Simulation summary

compound & space group & case & theory & specific surface energy [J/m²] \\
\hline
Fe$_2$CoNi(1 1 1) surface & Fm$\bar{3}$m & - & r2SCAN & 2.47 \\
ScSbTe(1 1 1) surface & P4/nmm & - & r2SCAN & 0.41 \\
La$_2$AlO$_4$(1 0 1) surface & I4/mmm & - & r2SCAN & 1.07 \\
MgCd2Sb6 & I4122 & (110) surface & r2SCAN+rVV10 & 0.48 \\